Simulation summary

According to MACE-MPA-0 (machine-learned potential), V4AuAlGe2 (P-6m2) has a formation energy from the elements of 0.02 eV per atom. According to HSE06+D3(BJ), Sr3Bi2S4Te2 (R-3m) has a formation energy from the elements of -1.55 eV per atom. According to DFT (PBEsol), Sn3Pb3C4Ge2 (Pmm2) has a formation energy from the elements of 0.95 eV per atom. At the r²SCAN-L level, CrCoPt6 (P4mm) (remark: doubtful: it includes the strain energy of another functional's geometry) shows a formation energy from the elements of -0.13 eV per atom. According to WC, YPt2Sn2 (I4/mmm) (remark: doubtful: it includes the strain energy of another functional's geometry) has a formation energy from the elements of -0.60 eV per atom. According to DFT (LDA), SrCa2As2 (P-3m1) has a formation energy from the elements of -1.23 eV per atom. According to PET-OMat-S (machine-learned potential), YIn4 (P21/m) has a formation energy from the elements of -0.30 eV per atom. At the DFT (r2SCAN) level, In5B2P5As2 (Imm2) shows a formation energy from the elements of -0.05 eV per atom. According to PET-OMat-S (machine-learned potential), Ti5Ni3 (Im-3m) has a formation energy from the elements of -0.25 eV per atom. At the hybrid DFT (HSE06) level, TiNi (P4/nmm) (remark: doubtful: it includes the strain energy of another functional's geometry) shows a formation energy from the elements of -0.26 eV per atom. Experiment gives TiNi (phase not stated) a formation enthalpy of -67.8 kJ/mol (298 K). According to SevenNet-0 (machine-learned potential), CrAg5 (C2/m) has a formation energy from the elements of 0.16 eV per atom. According to DFT (r2SCAN), GaAl2P2As (P3m1) has a formation energy from the elements of -0.63 eV per atom. According to PET-OMat-S (machine-learned potential), W2Mo3Ni (Pmmm) has a formation energy from the elements of 0.30 eV per atom. At the SevenNet-0 (machine-learned potential) level, GdAuOS (Cmme) shows a formation energy from the elements of -1.93 eV per atom. At the DFT (PBEsol) level, HfNiSi2 (Cmcm) shows a formation energy from the elements of -0.74 eV per atom. At the DFT (PBEsol) level, BaHSI (P63mc) shows a formation energy from the elements of -1.39 eV per atom. At the DFT (r2SCAN) level, NbCo3Te4 (P-43m) shows a formation energy from the elements of -0.01 eV per atom. At the N12 level, Mo4Co3Ni3 (P3m1) (remark: doubtful: it includes the strain energy of another functional's geometry) shows a formation energy from the elements of 0.23 eV per atom. At the rev-vdW-DF2 level, Hf3ZrS7Se (P3m1) shows a formation energy from the elements of -1.68 eV per atom. According to DFT (PBEsol), CaFeRhP2 (I-4m2) has a formation energy from the elements of -0.97 eV per atom. According to DFT (PBEsol), Zr4C3O (R-3m) has a formation energy from the elements of -1.42 eV per atom. According to DFT (LDA), PbZnS2 (I-42d) (remark: doubtful: it includes the strain energy of another functional's geometry) has a formation energy from the elements of -0.58 eV per atom. At the TPSS level, Ru2Co3PtAl6 (P4/mmm) (remark: doubtful: it includes the strain energy of another functional's geometry) shows a formation energy from the elements of -0.68 eV per atom. At the DFT (r2SCAN) level, Ni7CuN2 (P4/mmm) (remark: doubtful) shows a formation energy from the elements of 0.01 eV per atom.